a-SiO2 (4.1 F/nm²), etch step (*O)3SiF + ClF3(g) → (*O)2SiF2 + *OClF2 (ClF3 breaking the Si-O back bond), fourfold-coordinated Si, initially 1.56 Å from F and 1.61/1.62/1.64 Å from its O neighbors, 1.64 Å bond dissociates, 1.45 nm² simulation cell by r2SCAN+rVV10 (remark: one patch of a glass that a learned potential made; one site of one small amorphous model; the surface is metastable, as it has a lower form; so low a frequency is only rough) -> ν_imag(TS) (lower bound) 62 1/cm